hydroxylated monoclinic ZrO2(001) surface (7.5 bridging OH/nm²), O atom (in C9H21O3Ti; bonded to C and Ti, and to Zr of the surface) of the adsorbed product of the step O-H* + Ti(OiPr)4 → O-Ti(OiPr)3* + iPrOH, surface coverage 0.93 nm⁻² | HSE06 ΔSCF on r2SCAN+rVV10 geometries (remark: not checked against measurements; the product may have lower forms) | oxygen 1s core-level binding-energy shift relative to O bonded to C and Ti in gaseous Ti(OiPr)4 -0.14 eV
Al2O3 on the Ga-terminated (001) face of GaAs, O atom (bonded to 2 Ga at 1.85 to 1.90 Å and 1 Al at 1.89 Å; 1.9 Å from the defect's centre; 0.1 Å into the amorphous Al2O3 from the interface) at a Ga dangling bond (backed by two As and one O) (charge +1; 1.1 Å into the GaAs from the interface) in a stack | HSE06 ΔSCF (remark: atoms' shifts narrowly missed their lab check; one small model of the interface) | O 1s binding energy shift relative to the average inside the defect-free amorphous Al2O3 -0.38 eV
(111) surface of iridium with 25% of its fcc hollows occupied by oxygen in a 2×2 superstructure, O atom (bonded to C, and to 2 Ir of the surface) of intact adsorbed HCHO, surface coverage 0.98 nm⁻² | PBEsol ΔSCF on r2SCAN+rVV10 geometries (remark: not checked against measurements; at best metastable, as a reacted form is lower) | O 1s binding energy shift relative to O bonded to C in gas-phase HCHO (work function of the adsorbate-free surface added) -3.10 eV
bare TiN(100), O atom (bonded to S, and to Ti of the surface; one of 2 alike) of intact adsorbed SO2, coverage 0.86 per nm² | RPBE ΔSCF on r2SCAN+rVV10 geometries (remark: not checked against measurements) | O 1s binding energy shift relative to O bonded to S in gas-phase SO2 (work function of the adsorbate-free surface added) -6.28 eV
amorphous Ga-Zn oxide (Ga:Zn = 1:5), O atom (neighbours Zn at 1.90 Å (which has 4 O), Zn at 1.91 Å (3 O), Zn at 1.94 Å (4 O), Zn at 2.07 Å (4 O); 3.23 Å from the defect) at an O vacancy holding two H (charge 0; as two H on metals; the missing O was bonded to 1 Ga and 3 Zn; nearest metals Ga at 1.8 Å, Zn at 2.0 Å, Zn at 2.7 Å, Zn at 2.8 Å and Zn at 3.1 Å) | LAK ΔSCF on r2SCAN geometries (remark: not checked against measurements; a learned potential made the glass) | ΔBE(O 1s) relative to the O mean in the defect-free film -0.01 eV
Ru(0001), with a quarter layer of O in hcp hollows (2×2), O atom (bonded to C and Hf; one of 2 alike) of intact adsorbed Hf(OtBu)4, coverage 0.57 per nm² | r2SCAN ΔSCF on r2SCAN+rVV10 geometries (remark: not checked against measurements; a bond of the surface opens) | core-level O 1s binding-energy shift (relative to O bonded to C and Hf in gaseous Hf(OtBu)4, after adding the adsorbate-free surface's work function) -0.54 eV | initial-state part of the O 1s shift (relative to O bonded to C and Hf in gaseous Hf(OtBu)4, after adding the adsorbate-free surface's work function) 1.08 eV | final-state (screening) part of the O 1s shift (relative to O bonded to C and Hf in gaseous Hf(OtBu)4, after adding the adsorbate-free surface's work function) -1.62 eV
wurtzite AlN [P63mc], Ge–O defect pair (Ge_{Al}–O_{N}), charge -2, atom: O with 3 Al at 1.78 to 1.80 Å, part of the defect | r2SCAN ΔSCF (remark: such values missed their lab check) | ΔEB(O 1s) relative to O_N (q = +1) -3.09 eV | initial-state term of ΔEB(O 1s) (reference: O on the N site, defect charge +1) -3.23 eV | final-state screening term in ΔEB(O 1s) relative to O_N(q = +1) 0.14 eV
amorphous In-Ga oxide (In:Ga = 1:1), O atom (of a hydroxyl; neighbours Ga at 1.95 Å (which has 5 O), In at 2.16 Å (5 O); H at 0.975 Å; 0.98 Å from the defect) at interstitial H (charge +1; as a hydroxyl; nearest metals Ga at 2.4 Å, Ga at 2.4 Å, In at 2.8 Å, In at 2.9 Å and Ga at 3.0 Å) | HSE06 ΔSCF on r2SCAN geometries (remark: a learned potential made the glass; includes a lasting rearrangement of the glass; without the cell's charged background, about 0.2 eV higher per unit of positive charge) | ΔBE(O 1s) relative to the O mean in the defect-free film 1.19 eV
ZrO2/SiO2 on Si(001), O atom (bonded to 2 Si at 1.65 to 1.66 Å with an angle of 142°; 3.0 Å from the defect's centre; 0.1 Å into the Si from the Si/SiO2 interface at the channel's upper face) at interstitial H (charge 0; spin moment 1 μB; 1.3 Å into the amorphous SiO2 from the Si/SiO2 interface at the channel's upper face) in a stack | r2SCAN ΔSCF on HSE06 geometries (remark: atoms' shifts narrowly missed their lab check; one small model of the interface; the mean of any spin-split line) | O 1s core-level shift (CLS) referenced to the same atom in the defect-free cell -0.03 eV
amorphous In-Ga-Zn-O (In:Ga:Zn = 4:1:1), O atom (of a hydroxyl; neighbours Ga at 1.94 Å (which has 4 O), In at 2.20 Å (3 O), In at 2.32 Å (6 O); H at 1.019 Å; 1.02 Å from the defect) at interstitial H (charge -1; as a hydroxyl; nearest metals Ga at 2.5 Å, Ga at 2.5 Å, In at 2.6 Å, In at 2.7 Å and In at 2.8 Å) | LAK ΔSCF on r2SCAN geometries (remark: a learned potential made the glass; the structure isn't a minimum in HSE06; metals trap two of the electrons, and in HSE06 such forms are almost never as stable as charge +1; without the cell's charged background, about 0.2 eV higher per unit of positive charge) | ΔBE(O 1s) relative to the O mean in the defect-free film 2.07 eV
amorphous ternary oxide containing gallium and zinc in a mole ratio of 2 to 1, O atom (neighbours Ga at 1.93 Å (which has 4 O), Ga at 2.01 Å (4 O), Zn at 2.10 Å (4 O), Zn at 2.12 Å (4 O); 2.54 Å from the defect) at an O vacancy (charge +2; the missing O was bonded to 2 Ga and 1 Zn; nearest metals Ga at 2.0 Å, Ga at 2.4 Å, Zn at 2.9 Å, Ga at 3.0 Å and Zn at 3.7 Å) | HSE06 ΔSCF on r2SCAN geometries (remark: not checked against measurements; a learned potential made the glass; includes a lasting rearrangement of the glass; without the cell's charged background, about 0.2 eV higher per unit of positive charge) | ΔBE(O 1s) relative to the O mean in the defect-free film 1.17 eV
monolayer WS2 capped with amorphous HfO2, O atom (bonded to 2 Hf at 1.97 to 1.98 Å with an angle of 102°; 0.0 Å from the defect's centre; 1.2 Å into the amorphous HfO2 from the interface) at an O dangling bond (backed by two Hf) (charge -1; 1.2 Å into the amorphous HfO2 from the interface) in a stack | HSE06 ΔSCF on HSE06+D3(BJ) geometries (remark: atoms' shifts narrowly missed their lab check; one small model of the interface) | O 1s binding energy shift relative to the average inside the defect-free amorphous HfO2 -1.61 eV